[r2SCAN meta-GGA] PdSr in Cmcm, no. 63: ΔEf = -0.61 eV per atom
[r2SCAN meta-GGA] Hf3Mo2C4 in C2/m: average volume per atom = 12.8 Å^3/atom
[our DFT code (r2SCAN)] GaP with 10^17.3 beryllium dopant atoms per cubic centimetre, synthesized at 1000 °C with the anion share set to 0.3 (remark: an upper limit): log10 of the number of compensating elementary charges per cm³ = 12
[VASP (PBEsol)] Si with 1×10¹⁵ cm⁻³ Ga at +0.4% strain (remark: the next with an even envelope): energy splitting to the next level = 27.0 meV
[VASP (PBEsol, Makov-Payne)] threefold vacancy beside Ti in HfO2 at Δμ(O) = −4.15 eV (remark: Fermi level 2 eV below the conduction edge): E_form = 0.591 eV
[VASP (PBEsol with hybrid band edges)] GaSb with 10^19.4 zinc dopant atoms per cubic centimetre, synthesized at 500 °C with the anion share set to 0.65 (remark: in holes, at the solubility limit): log₁₀(doping limit/cm⁻³) = 20.17
[r2SCAN meta-GGA] beta-GaNi: mass density = 8.95 g/cm3, cohesive energy = 4.11 eV per atom, density of states at the Fermi energy = 0.40 per eV per atom
[a learned potential, on slabs that it relaxed and DFT didn't] ZrYSb in I4/mmm, no. 139, face: (0 0 1): Wulff-averaged surface energy from slabs optimized by a machine learning interatomic potential without DFT relaxation = 1.37 J/m², area fraction of the dominant facet family in the Wulff shape (MLIP-relaxed slabs, no DFT relaxation) = 34 %, Wulff shape flatness (MLIP-relaxed slabs, no DFT relaxation) = 1.25, elongation of the Wulff polyhedron based on surface slabs relaxed by a machine-learned force field instead of DFT = 1, sphericity Ψ of the Wulff construction from slabs optimized with a machine-learned interatomic potential and not with DFT = 0.93, {001} contribution to the surface area of the equilibrium crystal shape (ECS), from slabs optimized with an ML potential rather than DFT = 26 %
[DFT (PBEsol)] V₂BaAs₂ in I4/mmm, no. 139: mass density = 6.35 g/cm3, density of states at the Fermi energy = 0.67 per eV per atom
[r2SCAN+U] Fe₂Sr₃O₅ in Immm, no. 71: average volume per atom = 14.6 Å^3/atom
[r2SCAN meta-GGA] SiO2: α-quartz with 1 N and 3 H added, in charge state +1, structure bfadc3: E − E_initial = -1.42 eV
[DFT (PBE)] ZrW2 in Fd-3m: net magnetization = 0.00 μB/atom
[r2SCAN, against HSE06's band edges] K2NiF4-type ZnK₂F₄, Ca at the K position: donor ionization energy = 0.94 eV, deepest defect energy level (above the VBM or below the CBM, whichever is closer) = 0.94 eV
[HSE06 hybrid DFT] TaCs₃S₄ in I4̄3m, no. 217: theoretical Eg = 3.68 eV
[r2SCAN meta-GGA] Sr(SCN)2 in C2/c: mass density = 2.52 g/cm3, energy relative to competing phases = 144 meV/atom, cohesive energy = 5.21 eV per atom
[r2SCAN meta-GGA] Pt2SnSb in Pmmn: net magnetization = 0.00 μB/atom